Relaxed structures from a DFT study of these cases:
- an O vacancy with added H near the interface of monoclinic HfO2(001) on amorphous SiO2
- an O vacancy near the interface of monoclinic HfO2(001) on amorphous SiO2

They can include metastable forms and reference structures, such as a clean host or a free molecule. Learned potentials proposed many of the starting structures, and made any amorphous part.

A periodic cell (HHf50O177Si39, net moment 1 μB), relaxed in r2SCAN:
267
Lattice="11.4649 0 0 0.1224 11.5557 0 0 0 26.6217" pbc="T T T"
O 10.675 1.691 0.074
O 0.576 4.096 0.07
O 2.88 8.614 0.062
O 7.931 8.825 0.108
O 3.373 11.335 0.111
O 1.163 6.734 0.183
O 6.179 4.175 0.307
O 0.595 9.308 0.513
O 7.423 0.317 0.607
O 9.686 5.292 0.578
Hf 5.622 11.455 0.669
O 5.448 6.999 0.82
Hf 9.976 9.006 0.938
Hf 3.529 6.763 0.963
H 0.478 11.365 0.964
Hf 0.906 2.374 1.206
Hf 7.788 4.528 1.238
Hf 9.126 0.829 1.347
Hf 4.803 3.243 1.457
Hf 2.509 10.038 1.513
O 1.021 0.176 1.576
Hf 0.152 5.627 1.602
O 3.6 4.884 1.745
Hf 6.817 8.016 1.688
O 8.371 2.721 1.783
O 5.851 9.76 1.88
O 10.642 7.385 2.006
O 5.517 1.466 2.402
O 10.16 10.719 2.354
O 7.773 6.201 2.469
O 0.964 3.883 2.587
O 3.351 8.378 2.557
O 10.921 1.77 2.735
O 8.627 8.706 2.711
O 6.36 4.051 2.835
O 1.74 6.353 2.789
O 3.871 11.006 2.756
O 8.197 0.594 3.267
O 10.353 5.155 3.264
O 1.307 9.783 3.271
O 3.698 2.96 3.377
O 5.949 7.638 3.541
Hf 0.188 0.008 3.68
Hf 7.176 2.308 3.699
Hf 2.642 4.669 3.721
Hf 9.507 7.004 3.715
Hf 4.865 9.389 3.751
Hf 4.002 1.086 4.027
Hf 10.893 3.374 4.146
Hf 1.794 7.978 4.128
Hf 8.678 10.331 4.079
Hf 6.352 5.725 4.186
O 1.936 0.862 4.299
O 6.676 10.088 4.444
O 8.888 3.058 4.503
O 4.353 5.488 4.454
O 11.252 7.594 4.556
O 10.563 10.568 5.032
O 5.906 1.339 5.053
O 1.341 3.647 5.115
O 8.253 5.954 5.131
O 3.667 8.283 5.158
O 11.166 1.472 5.34
O 4.392 10.757 5.341
O 6.625 3.806 5.39
O 2.08 6.094 5.408
O 8.968 8.413 5.373
O 3.616 1.996 5.942
O 1.38 8.984 5.932
O 8.303 11.318 5.923
O 10.526 4.382 5.974
O 5.985 6.597 6.08
Hf 1.609 1.759 6.277
Hf 10.871 8.625 6.348
Hf 6.302 10.988 6.3
Hf 8.505 4.073 6.351
Hf 3.951 6.38 6.377
Hf 9.918 0.436 6.719
Hf 5.339 2.764 6.717
Hf 3.129 9.675 6.743
Hf 0.797 5.072 6.794
Hf 7.728 7.365 6.799
O 2.124 11.449 7.002
O 8.983 2.25 7.134
O 4.359 4.536 7.111
O 6.732 9.141 7.094
O 11.329 6.863 7.231
O 10.894 10.289 7.637
O 6.234 1.061 7.665
O 1.675 3.353 7.713
O 8.599 5.663 7.779
O 4.026 7.971 7.767
O 4.796 10.538 7.928
O 0.115 1.306 7.951
O 7.032 3.642 7.998
O 2.464 5.933 8.042
O 9.372 8.204 8.04
O 8.843 0.095 8.527
O 2.034 9.318 8.512
O 4.319 2.458 8.556
O 11.183 4.72 8.633
O 6.695 7.053 8.696
Hf 7.925 1.889 8.911
Hf 5.684 8.821 8.943
Hf 1.101 11.127 8.871
Hf 3.339 4.221 8.978
Hf 10.247 6.521 9.079
Hf 4.722 0.612 9.287
Hf 0.18 2.902 9.379
Hf 7.121 5.219 9.443
Hf 9.398 9.845 9.361
Hf 2.512 7.567 9.457
O 2.719 0.28 9.646
O 7.41 9.547 9.726
O 9.653 2.45 9.87
O 5.111 4.914 9.851
O 0.547 7.114 9.918
O 11.279 10.14 10.198
O 6.611 0.845 10.257
O 2.045 3.185 10.306
O 8.986 5.384 10.41
O 4.449 7.745 10.395
O 0.476 1 10.549
O 7.346 3.302 10.541
O 5.15 10.24 10.51
O 2.845 5.609 10.642
O 9.708 7.919 10.739
O 4.334 1.614 11.079
O 2.126 8.838 11.115
O 8.986 10.957 11.144
O 11.271 3.869 11.27
Hf 2.33 1.215 11.53
O 6.732 6.117 11.528
Hf 9.231 3.627 11.6
Hf 4.724 5.923 11.636
Hf 7.076 10.461 11.607
Hf 0.131 8.244 11.72
Hf 6.148 2.194 11.801
Hf 10.773 11.537 11.837
Hf 3.873 9.464 11.902
Hf 1.57 4.594 12.045
O 3.032 11.139 12.337
Hf 8.428 7.028 12.395
O 7.54 8.759 12.377
O 5.021 3.854 12.484
O 1.478 6.87 12.575
O 11.021 9.832 12.706
O 9.656 1.656 12.798
O 7.226 0.664 12.881
O 2.554 2.888 12.854
O 4.02 7.712 13.011
O 7.623 3.069 13.057
O 9.37 4.934 13.101
O 5.466 10.504 13.086
O 0.715 0.657 13.154
O 10.5 7.068 13.195
O 3.305 5.391 13.28
Si 4.014 3.103 13.548
O 4.794 1.594 13.614
Si 2.729 6.882 13.6
Si 8.267 1.699 13.652
O 0.495 4.781 13.675
Si 10.601 5.576 13.961
Si 5.04 0.041 14.245
O 1.607 9.815 14.269
O 8.079 6.921 14.371
Si 0.843 11.285 14.471
O 10.79 11.027 15.036
O 3.914 3.529 15.057
O 2.298 7.394 15.076
O 3.927 11.036 15.082
O 8.218 1.661 15.275
O 6.154 0.223 15.388
Si 1.605 8.79 15.543
O 8.947 9.123 15.534
O 10.399 5.36 15.558
O 1.525 0.399 15.731
Si 8.233 7.666 15.778
O 11.517 8.644 15.951
Si 10.341 9.782 15.989
Si 6.906 1.363 16.236
Si 2.91 11.11 16.321
O 6.012 2.715 16.433
O 6.776 7.825 16.439
Si 4.623 3.568 16.496
O 2.449 9.584 16.69
O 4.806 5.138 16.811
O 9.07 6.928 16.987
Si 10.267 5.85 17.096
O 3.536 2.948 17.504
O 10.215 10.351 17.477
O 3.435 0.301 17.585
O 0.196 6.529 17.561
O 7.226 0.752 17.695
O 4.583 7.677 17.699
Si 6.097 8.281 17.818
O 6.329 9.87 17.892
Si 4.22 6.112 17.972
O 2.642 5.926 18.165
O 9.992 4.714 18.266
Si 3.095 1.679 18.383
O 1.517 1.695 18.695
Si 7.045 11.063 18.72
Si 1.22 6.339 18.791
Si 10.071 10.575 19.057
O 6.678 7.655 19.215
O 4.997 5.629 19.303
O 10.751 0.359 19.447
O 8.478 10.669 19.382
O 1.371 7.707 19.615
O 4.004 1.743 19.701
Si 10.691 4.377 19.73
Si 0.394 1.458 19.846
O 0.628 5.193 19.768
O 10.759 9.348 19.862
O 5.966 11.392 19.869
O 11.023 2.824 19.976
Si 6.163 6.403 20.104
O 7.394 5.419 20.399
O 1.811 10.131 20.396
Si 0.738 8.908 20.465
Si 4.834 0.781 20.694
O 9.779 4.793 21.009
O 1.196 0.996 21.197
O 5.486 6.801 21.534
O 3.811 11.519 21.524
O 5.838 1.683 21.566
Si 8.314 4.961 21.648
Si 2.207 11.219 21.55
O 5.179 4.163 22.001
O 0.531 8.472 22.017
O 7.697 3.565 22.264
Si 6.184 2.97 22.456
Si 5.019 5.665 22.593
O 8.288 6.137 22.796
O 1.75 10.547 22.959
O 3.526 5.832 23.116
Si 0.724 9.342 23.373
O 5.973 5.736 23.904
O 10.744 9.852 23.875
O 5.895 2.459 23.975
Si 7.347 6.535 24.076
O 9.932 0.741 24.329
O 7.024 8.094 24.322
O 11.45 2.828 24.443
O 1.611 4.848 24.353
O 8.223 10.334 24.457
O 3.399 1.353 24.609
Si 3.155 5.204 24.571
O 1.286 8.409 24.576
Si 9.737 10.761 24.74
O 10.579 5.302 24.769
Si 4.608 2.387 24.949
O 3.956 3.857 24.99
Si 11.163 1.404 25.134
Si 0.324 4.274 25.062
O 0.991 0.403 25.2
Si 7.223 9.38 25.304
O 8.095 5.987 25.423
O 3.471 6.24 25.715
O 5.916 10.199 25.747
Si 9.674 6.151 25.794
Si 2.409 1.016 25.918
O 10.144 7.665 25.982
Si 1.365 8.216 26.166
O 9.939 10.72 26.367
O 5.049 1.875 26.454

A periodic cell (HHf50O177Si39, charge -1), relaxed in r2SCAN:
267
Lattice="11.4649 0 0 0.1224 11.5557 0 0 0 26.6217" pbc="T T T"
O 10.736 1.646 0.079
O 0.586 4.071 0.105
O 2.877 8.62 0.074
O 7.938 8.81 0.088
O 3.385 11.313 0.07
O 6.067 4.276 0.228
O 1.192 6.717 0.201
O 0.581 9.293 0.509
O 7.45 0.313 0.61
O 9.676 5.261 0.602
Hf 5.659 11.454 0.639
O 5.449 7.005 0.819
Hf 10.004 9.011 0.941
Hf 3.514 6.799 1.01
Hf 1.065 2.254 1.244
Hf 7.775 4.544 1.238
Hf 9.202 0.824 1.321
Hf 4.448 3.091 1.477
Hf 2.439 10.126 1.516
Hf 0.167 5.571 1.611
O 8.342 2.733 1.703
Hf 6.824 8.036 1.678
O 1.216 0.287 1.79
O 3.599 4.915 1.803
O 5.854 9.772 1.873
O 10.643 7.359 1.993
O 10.152 10.714 2.345
O 5.436 1.452 2.387
O 7.806 6.226 2.428
O 0.97 3.851 2.625
O 3.334 8.38 2.568
O 10.842 1.773 2.742
O 8.633 8.714 2.708
O 6.444 4.103 2.806
O 1.722 6.348 2.808
O 3.853 10.966 2.807
O 8.184 0.611 3.242
O 10.349 5.142 3.264
O 1.263 9.753 3.281
O 3.736 2.986 3.462
O 5.954 7.633 3.524
Hf 0.224 0.036 3.618
Hf 7.149 2.321 3.646
Hf 9.517 7.002 3.695
Hf 4.856 9.383 3.744
Hf 2.62 4.682 3.753
Hf 3.982 1.055 4.047
Hf 10.888 3.35 4.133
Hf 1.792 7.987 4.12
Hf 8.686 10.358 4.053
Hf 6.349 5.722 4.162
O 1.944 0.863 4.389
O 6.677 10.087 4.44
O 8.863 3.059 4.482
O 4.35 5.505 4.465
O 11.251 7.587 4.559
O 5.904 1.34 5.038
O 10.557 10.571 5.024
O 1.337 3.646 5.149
O 8.244 5.951 5.112
O 3.668 8.282 5.167
O 11.162 1.487 5.349
O 6.601 3.81 5.377
O 2.076 6.088 5.42
O 8.964 8.407 5.37
O 4.394 10.753 5.357
O 1.381 8.982 5.941
O 8.302 11.329 5.912
O 3.619 1.982 5.983
O 10.513 4.382 5.973
O 5.987 6.6 6.083
Hf 1.605 1.756 6.292
Hf 8.496 4.069 6.319
Hf 10.865 8.636 6.328
Hf 6.309 10.989 6.284
Hf 3.956 6.382 6.372
Hf 9.924 0.432 6.69
Hf 5.338 2.763 6.703
Hf 3.128 9.672 6.744
Hf 0.783 5.07 6.79
Hf 7.729 7.366 6.779
O 2.127 11.444 7.032
O 8.979 2.249 7.124
O 4.354 4.536 7.116
O 6.736 9.145 7.098
O 11.319 6.866 7.229
O 10.895 10.294 7.638
O 6.234 1.065 7.661
O 1.673 3.363 7.74
O 8.595 5.667 7.768
O 4.027 7.974 7.774
O 4.799 10.539 7.935
O 0.114 1.307 7.96
O 7.032 3.646 7.987
O 2.461 5.939 8.046
O 9.368 8.21 8.041
O 8.837 0.093 8.516
O 2.032 9.314 8.522
O 4.329 2.463 8.574
O 11.173 4.719 8.638
O 6.695 7.054 8.698
Hf 7.926 1.887 8.889
Hf 5.686 8.821 8.934
Hf 1.101 11.123 8.871
Hf 3.334 4.22 8.97
Hf 10.244 6.525 9.065
Hf 4.723 0.611 9.278
Hf 9.396 9.852 9.345
Hf 0.182 2.902 9.377
Hf 7.122 5.217 9.418
Hf 2.51 7.564 9.448
O 2.721 0.274 9.661
O 7.412 9.541 9.733
O 5.113 4.922 9.848
O 9.653 2.446 9.87
O 0.542 7.119 9.916
O 11.272 10.132 10.2
O 6.611 0.841 10.25
O 2.046 3.177 10.322
O 8.978 5.381 10.403
O 4.444 7.741 10.4
O 7.341 3.3 10.531
O 5.152 10.235 10.512
O 0.477 0.997 10.557
O 2.841 5.602 10.639
O 9.704 7.907 10.748
O 4.337 1.599 11.092
O 2.119 8.841 11.119
O 8.984 10.961 11.14
O 11.269 3.872 11.271
Hf 2.333 1.209 11.533
O 6.732 6.124 11.537
Hf 9.227 3.631 11.583
Hf 4.729 5.927 11.619
Hf 7.076 10.456 11.601
Hf 0.127 8.244 11.713
Hf 6.151 2.192 11.787
Hf 10.769 11.534 11.831
Hf 3.866 9.464 11.896
Hf 1.575 4.585 12.036
Hf 8.429 7.028 12.387
O 7.553 8.764 12.392
O 3.031 11.138 12.359
O 5.024 3.847 12.474
O 1.474 6.867 12.567
O 11.018 9.831 12.71
O 9.656 1.65 12.798
O 7.221 0.662 12.878
O 2.558 2.883 12.868
O 4.014 7.724 13.019
O 7.624 3.068 13.05
O 9.373 4.931 13.095
O 5.466 10.498 13.085
O 0.704 0.647 13.165
O 10.501 7.068 13.206
O 3.309 5.393 13.267
Si 4.024 3.102 13.545
O 4.794 1.592 13.632
Si 8.265 1.698 13.641
Si 2.727 6.878 13.587
O 0.502 4.778 13.675
Si 10.605 5.569 13.953
Si 5.036 0.032 14.241
O 1.599 9.794 14.271
O 8.075 6.907 14.376
Si 0.832 11.262 14.469
O 3.955 3.567 15.049
O 2.291 7.37 15.073
O 3.93 11.02 15.086
O 10.784 11.002 15.051
O 8.214 1.655 15.267
O 6.155 0.2 15.386
Si 1.599 8.763 15.538
O 10.399 5.338 15.552
O 8.937 9.101 15.561
O 1.518 0.37 15.734
Si 8.229 7.637 15.785
O 11.512 8.614 15.952
Si 10.339 9.754 15.998
Si 6.911 1.338 16.229
Si 2.904 11.08 16.316
O 6.009 2.682 16.452
Si 4.628 3.546 16.501
O 6.775 7.784 16.462
O 2.447 9.553 16.686
O 4.834 5.098 16.878
O 9.067 6.894 16.994
Si 10.266 5.819 17.089
O 3.511 2.906 17.466
O 10.228 10.317 17.491
O 3.422 0.262 17.591
O 0.19 6.501 17.564
O 7.249 0.719 17.683
O 4.58 7.651 17.714
Si 6.094 8.255 17.832
O 6.33 9.844 17.892
Si 4.216 6.091 18.006
O 2.636 5.897 18.162
O 9.997 4.674 18.256
Si 3.082 1.649 18.369
O 1.507 1.667 18.694
Si 7.053 11.039 18.711
Si 1.214 6.309 18.792
Si 10.073 10.538 19.068
O 6.661 7.646 19.244
O 4.958 5.643 19.369
O 8.478 10.634 19.383
O 10.747 0.325 19.46
O 1.367 7.672 19.62
O 4.003 1.733 19.678
Si 10.691 4.341 19.722
O 0.629 5.154 19.762
Si 0.392 1.424 19.853
O 10.755 9.31 19.876
O 5.972 11.385 19.851
O 11.019 2.789 19.98
Si 6.153 6.399 20.145
O 7.385 5.404 20.403
O 1.806 10.1 20.38
Si 0.738 8.873 20.476
Si 4.832 0.769 20.672
O 9.774 4.769 20.992
O 1.203 0.96 21.196
O 5.828 1.68 21.54
Si 2.215 11.179 21.541
O 3.817 11.49 21.491
Si 8.314 4.933 21.643
O 5.517 6.79 21.596
O 5.188 4.159 22.022
O 0.542 8.436 22.024
O 7.7 3.534 22.248
Si 6.185 2.948 22.451
Si 5.028 5.649 22.642
O 8.294 6.101 22.797
O 1.79 10.486 22.939
O 3.538 5.824 23.161
Si 0.737 9.313 23.386
O 10.755 9.842 23.85
O 5.904 2.43 23.961
O 5.996 5.699 23.955
Si 7.375 6.516 24.085
O 9.948 0.733 24.333
O 7.05 8.069 24.31
O 1.616 4.82 24.384
O 8.239 10.309 24.412
O 11.474 2.797 24.452
O 3.406 1.32 24.567
Si 3.151 5.178 24.611
O 1.285 8.379 24.587
Si 9.748 10.752 24.724
O 10.585 5.257 24.797
Si 4.609 2.334 24.935
O 3.997 3.833 24.984
O 1.006 0.326 25.095
Si 11.207 1.363 25.148
Si 0.335 4.228 25.111
Si 7.248 9.371 25.287
O 8.099 5.942 25.438
O 5.939 10.191 25.71
Si 9.69 6.12 25.818
O 3.521 6.182 25.764
Si 2.381 0.964 25.868
O 10.142 7.636 25.979
H 5.765 4.805 26.097
Si 1.373 8.205 26.188
O 9.914 10.691 26.346
O 5.091 1.861 26.427

A periodic cell (HHf50O177Si39, charge -1), relaxed in r2SCAN:
267
Lattice="11.4649 0 0 0.1224 11.5557 0 0 0 26.6217" pbc="T T T"
O 10.717 1.673 0.07
O 0.564 4.092 0.083
O 2.856 8.649 0.072
O 7.897 8.823 0.103
O 1.158 6.739 0.203
O 6.121 4.088 0.335
O 0.568 9.305 0.546
O 7.541 0.294 0.631
O 9.663 5.295 0.569
O 5.425 7.048 0.784
Hf 5.811 11.505 0.752
Hf 3.512 6.786 0.976
Hf 9.976 9.028 0.957
Hf 1.068 2.268 1.212
Hf 7.729 4.49 1.24
Hf 9.279 0.852 1.378
Hf 4.626 3.166 1.429
Hf 0.141 5.572 1.598
Hf 2.375 10.091 1.574
Hf 6.829 7.993 1.687
O 1.244 0.3 1.777
O 8.377 2.705 1.781
O 3.632 4.932 1.798
O 5.929 9.773 1.917
O 10.633 7.366 1.996
O 5.533 1.468 2.381
O 10.188 10.718 2.372
O 7.778 6.219 2.451
O 0.982 3.848 2.6
O 3.318 8.389 2.569
O 10.862 1.77 2.745
O 8.636 8.718 2.717
O 3.894 11.001 2.683
O 1.721 6.341 2.799
O 6.428 4.08 2.874
O 8.211 0.594 3.28
O 10.355 5.142 3.264
O 1.27 9.755 3.298
O 3.776 2.994 3.436
O 5.926 7.625 3.527
Hf 0.235 0.05 3.639
Hf 7.196 2.321 3.684
Hf 2.65 4.672 3.722
Hf 9.518 7 3.695
Hf 4.868 9.391 3.722
Hf 4.002 1.084 4.006
Hf 10.913 3.365 4.137
Hf 1.804 7.952 4.135
Hf 8.698 10.344 4.078
Hf 6.361 5.722 4.179
O 1.972 0.862 4.37
O 8.902 3.056 4.517
O 4.359 5.497 4.481
O 6.686 10.072 4.46
O 11.255 7.584 4.563
O 5.912 1.332 5.039
O 10.575 10.577 5.039
O 1.357 3.649 5.134
O 8.258 5.953 5.128
O 3.679 8.279 5.165
O 11.188 1.484 5.345
O 4.386 10.757 5.313
O 6.634 3.804 5.411
O 2.086 6.098 5.416
O 8.975 8.41 5.377
O 1.39 8.979 5.94
O 8.311 11.322 5.935
O 3.637 1.99 5.961
O 10.539 4.393 5.974
O 5.998 6.604 6.094
Hf 1.631 1.76 6.286
Hf 8.52 4.075 6.342
Hf 10.877 8.636 6.335
Hf 6.307 10.993 6.279
Hf 3.969 6.384 6.375
Hf 9.938 0.436 6.7
Hf 5.35 2.763 6.707
Hf 3.138 9.674 6.733
Hf 0.803 5.075 6.789
Hf 7.74 7.37 6.79
O 2.138 11.447 7.022
O 9.003 2.254 7.141
O 4.371 4.539 7.124
O 6.744 9.148 7.103
O 11.336 6.869 7.237
O 10.907 10.295 7.643
O 6.248 1.069 7.665
O 1.687 3.366 7.731
O 8.611 5.673 7.782
O 4.038 7.98 7.774
O 4.805 10.548 7.918
O 0.129 1.31 7.959
O 7.052 3.648 8.007
O 2.475 5.942 8.048
O 9.382 8.213 8.045
O 8.858 0.099 8.527
O 2.044 9.318 8.516
O 4.332 2.461 8.568
O 11.186 4.721 8.639
O 6.705 7.058 8.707
Hf 7.939 1.891 8.901
Hf 5.697 8.826 8.932
Hf 1.112 11.125 8.869
Hf 3.348 4.223 8.973
Hf 10.257 6.527 9.07
Hf 4.736 0.614 9.277
Hf 0.191 2.905 9.377
Hf 7.134 5.221 9.432
Hf 2.522 7.57 9.449
Hf 9.408 9.854 9.351
O 2.733 0.278 9.655
O 7.422 9.549 9.733
O 9.665 2.449 9.881
O 5.123 4.92 9.858
O 0.556 7.121 9.92
O 11.285 10.137 10.202
O 6.621 0.845 10.256
O 2.053 3.183 10.315
O 8.99 5.388 10.417
O 4.454 7.745 10.402
O 7.355 3.304 10.544
O 5.159 10.241 10.507
O 0.488 1 10.554
O 2.852 5.606 10.643
O 9.716 7.915 10.749
O 4.346 1.61 11.085
O 2.13 8.846 11.117
O 8.994 10.963 11.146
O 11.28 3.877 11.275
Hf 2.343 1.213 11.526
O 6.74 6.125 11.543
Hf 9.239 3.634 11.595
Hf 4.735 5.93 11.628
Hf 7.085 10.461 11.603
Hf 0.138 8.25 11.715
Hf 6.159 2.197 11.793
Hf 10.779 11.54 11.832
Hf 3.877 9.467 11.895
Hf 1.581 4.593 12.038
Hf 8.44 7.031 12.389
O 7.559 8.765 12.389
O 3.041 11.142 12.352
O 5.03 3.852 12.487
O 1.485 6.875 12.572
O 11.03 9.838 12.71
O 9.664 1.654 12.807
O 7.23 0.666 12.883
O 2.561 2.887 12.857
O 4.023 7.728 13.021
O 7.631 3.073 13.059
O 9.384 4.933 13.108
O 5.473 10.5 13.088
O 0.715 0.655 13.161
O 10.51 7.073 13.206
O 3.317 5.398 13.277
Si 4.022 3.099 13.544
O 4.799 1.592 13.621
Si 8.271 1.702 13.65
Si 2.735 6.886 13.595
O 0.513 4.786 13.679
Si 10.617 5.578 13.96
Si 5.04 0.037 14.241
O 1.607 9.806 14.274
O 8.084 6.915 14.375
Si 0.837 11.274 14.467
O 10.785 11.013 15.042
O 3.917 3.529 15.054
O 2.299 7.385 15.078
O 3.929 11.035 15.086
O 8.214 1.665 15.275
O 6.153 0.215 15.389
Si 1.606 8.779 15.543
O 10.418 5.359 15.562
O 8.943 9.108 15.565
O 1.516 0.385 15.734
Si 8.23 7.646 15.786
O 11.518 8.632 15.956
Si 10.343 9.77 15.997
Si 6.904 1.356 16.233
Si 2.905 11.1 16.318
O 6.002 2.703 16.445
Si 4.614 3.558 16.496
O 6.772 7.798 16.452
O 2.451 9.572 16.691
O 4.798 5.126 16.821
O 9.057 6.898 16.997
Si 10.265 5.834 17.1
O 3.517 2.936 17.496
O 10.232 10.349 17.484
O 3.421 0.29 17.59
O 0.175 6.535 17.589
O 7.232 0.741 17.689
O 4.57 7.67 17.692
Si 6.085 8.27 17.82
O 6.328 9.859 17.878
Si 4.204 6.107 17.971
O 2.625 5.925 18.157
O 10.001 4.683 18.26
Si 3.084 1.669 18.384
O 1.509 1.686 18.713
Si 7.046 11.05 18.708
Si 1.21 6.328 18.806
Si 10.071 10.561 19.062
O 6.641 7.66 19.234
O 4.97 5.628 19.309
O 8.475 10.651 19.374
O 10.745 0.344 19.468
O 4.005 1.738 19.693
Si 10.687 4.358 19.734
O 1.365 7.682 19.65
O 0.629 5.166 19.769
Si 0.391 1.442 19.869
O 10.753 9.327 19.86
O 5.963 11.377 19.852
O 11.017 2.807 20.002
Si 6.131 6.4 20.119
O 7.372 5.422 20.392
O 1.802 10.114 20.397
Si 0.726 8.893 20.484
Si 4.84 0.774 20.681
O 9.762 4.801 20.992
O 1.198 0.969 21.213
O 5.855 1.677 21.535
O 5.448 6.781 21.549
O 3.821 11.502 21.507
Si 8.299 4.972 21.642
Si 2.218 11.193 21.554
O 5.171 4.143 21.991
O 0.5 8.476 22.035
O 7.694 3.569 22.25
Si 6.188 2.958 22.444
Si 5.002 5.634 22.612
O 8.267 6.159 22.774
O 1.81 10.488 22.958
O 3.516 5.775 23.154
Si 0.698 9.359 23.389
O 10.729 9.939 23.832
O 5.902 2.429 23.95
O 5.98 5.703 23.9
Si 7.333 6.542 24.072
O 6.952 8.088 24.327
O 9.767 0.784 24.361
O 11.198 2.938 24.434
O 1.641 4.687 24.362
O 8.189 10.295 24.447
O 3.374 1.396 24.498
Si 3.156 5.139 24.616
O 1.237 8.441 24.607
Si 9.687 10.778 24.744
O 10.657 5.441 24.784
O 0.888 0.539 24.873
Si 4.628 2.343 24.943
Si 11.036 1.48 25.087
O 4.02 3.833 25.056
Si 0.29 4.298 25.095
Si 7.178 9.373 25.316
O 8.105 6.002 25.398
Si 2.235 1.117 25.695
O 3.428 6.215 25.732
H 3.449 10.586 25.709
Si 9.674 6.191 25.814
O 5.883 10.224 25.765
O 10.117 7.713 25.994
Si 1.339 8.222 26.2
O 5.08 1.74 26.397
O 9.928 10.701 26.353
O 3.127 11.21 26.384
